compound; symmetry; case; measured; method; result
SSeSn3Te; No. 107; fixed Ge3SSeTe cell; -; GGA-PBEsol; "mean distance to the nearest neighbour 2.763 Å; mean distance from the Sn site to its first shell of neighbours 2.830 Å"
In3GaP3Sb; Pmm2; +2.25% shear strain between [001] and [100]; -; GGA-PBEsol; "mean distance to the nearest neighbour 2.499 Å; shortest distance from Sb to its first shell of neighbours 2.739 Å; longest distance from Sb to its first shell of neighbours 2.760 Å"
HfTa2NbC4 (hafnium tantalum niobium carbide); No. 10; strained +3% in shear between [010] and [001]; -; r2SCAN meta-GGA; mean distance to the nearest neighbour 2.227 Å
beta-HgS; F-43m; -; a = 5.85 Å (zincblende, 300 K); DFT-LDA; "mean distance to the nearest neighbour 2.522 Å; lattice constant a 5.824 Å; mean distance from the S site to its 4 nearest neighbours 2.522 Å"
Ba2TiSnO6 (barium titanium tin oxide); No. 123; uniaxial strain ∥ [001]: +2.4%, transverse dimensions constant; -; GGA-PBE; "mean distance to the nearest neighbour 2.208 Å; shortest distance from O to its first shell of neighbours 2.012 Å; longest distance from O to its first shell of neighbours 2.177 Å"
BrPZn2; -; ultrathin sheet, -1.5% uniaxial strain along the shortest lattice vector; -; GGA-PBEsol; "mean distance to the nearest neighbour 2.347 Å; height between the outermost atoms 3.636 Å; shortest distance from P to its first shell of neighbours 2.249 Å; longest distance from P to its first shell of neighbours 2.282 Å; transverse strain in the plane 0.718 %"
ReSSe; -; sheet; -; GGA-PBE; "mean distance to the nearest neighbour 2.450 Å; height between the outermost atoms 3.426 Å; lattice constant a 3.126 Å; mean distance from the Re site to its 6 nearest neighbours 2.492 Å"
OSe2Y2; -; ultrathin sheet; -; GGA-PBE; "mean distance to the nearest neighbour 2.517 Å; height between the outermost atoms 12.40 Å; lattice constant a 3.907 Å; mean distance from the Y site to its first shell of neighbours 2.567 Å"
Ir5Sn7 intermetallic; No. 107; uniaxial strain ∥ [001]: +3%, transverse dimensions constant; -; GGA-PBE; "mean distance to the nearest neighbour 2.692 Å; shortest distance from Sn to its first shell of neighbours 2.640 Å; longest distance from Sn to its first shell of neighbours 3.376 Å"
ordered GaTe0.5Se0.25S0.25; -; ultrathin sheet; -; GGA-PBE; "mean distance to the nearest neighbour 2.510 Å; height between the outermost atoms 4.945 Å; lattice constant a 3.943 Å; lattice constant b 6.822 Å; mean distance from the Ga site to its 4 nearest neighbours 2.547 Å"
Cd2MgSeTe2; No. 156; uniaxial strain ∥ [1-100]: -2.4%, transverse dimensions constant; -; GGA-PBEsol; "mean distance to the nearest neighbour 2.691 Å; longest distance from Se to its first shell of neighbours 2.632 Å"
TiNb2TaC4 (titanium niobium tantalum carbide); No. 10; (100) plane strained biaxially by +2.4%, remaining dimensions unchanged; -; GGA-PBE; "mean distance to the nearest neighbour 2.251 Å; shortest distance from Ti to its first shell of neighbours 2.242 Å; longest distance from Ti to its first shell of neighbours 2.245 Å"
GeN4Si2; No. 6; (100) plane strained biaxially by -2.4%, remaining dimensions unchanged; -; GGA-PBE; "mean distance to the nearest neighbour 1.739 Å; shortest distance from Ge to its first shell of neighbours 1.806 Å; longest distance from Ge to its first shell of neighbours 1.850 Å"
GeCSi10; Cm; +1.12% shear strain between [010] and [001]; -; GGA-PBE; "mean distance to the nearest neighbour 2.219 Å; shortest distance from Ge to its first shell of neighbours 2.210 Å; longest distance from Ge to its first shell of neighbours 2.454 Å"
FeNiB2 (iron nickel boride); No. 38; strained +1.5% in shear between [001] and [010]; -; GGA-PBEsol; "mean distance to the nearest neighbour 1.951 Å; shortest distance from Ni to its first shell of neighbours 2.069 Å; longest distance from Ni to its first shell of neighbours 2.139 Å"
TiGe (titanium germanide); No. 216; fixed SnGe cell; -; GGA-PBE; "mean distance to the nearest neighbour 2.693 Å; mean distance from the Ti site to its 4 nearest neighbours 2.693 Å"